1. BaFe2PbO6 (P4/mmm), F substituting for O (6-fold site), 16.7% F: HSE06 hybrid DFT total spin moment per cell 8.999 μ_B, largest atomic spin magnetic moment 3.946 μ_B
2. Sn3Ge3Si2 (P3m1), neutral interstitial silicon (Si_i), 32-atom host supercell, chemical potentials taken from the elemental phases: MACE-MPA-0 (machine-learned potential) formation energy E_f 1.81 eV
3. Al3Ni (Pm-3m): MACE-MPA-0 (machine-learned potential) average volume per atom 13.8 Å³ per atom
4. HfTaSe4 (C2/m), 2D slab, layer count 1: PBE+D3(BJ) cleavage energy E_cl 0.53 J m⁻²
5. hcp In, substitutional tin atom (Sn_In), 1 in every 36 substituted: r2SCAN meta-GGA lattice parameter a 3.347 Å, c 5.451 Å, mean dopant-site bond length (CN = 12) 3.339 Å, lattice volume change on a per-atom basis 0.044 %
6. Tl (Im-3m), (111) surface plane, t_film = 9.2 Å: RPBE E_vac − E_F 3.16 eV [measured: Tl (β, Im-3m): work function = 3.78 eV (polycrystal, 533 K, photoemission)]
7. Sn2S3Te (P3m1), bismuth-on-tellurium substitution (Bi_Te), 1 in every 4 substituted: GGA-PBEsol DOS near E_F (about ±0.4 eV) 0.266 states/eV per atom
8. Mg3GaAlO6 (R3m), neutral gallium-site vacancy (V_Ga), supercell size: 44 atoms: r2SCAN+D3(BJ) total spin moment per cell 3 μ_B, largest atomic spin magnetic moment 0.609 μ_B